With DFT-r2SCAN, we obtain for Cs₂RbAlCl₆ (Fm3̄m) a ΔE_f of -2.13 eV atom⁻¹.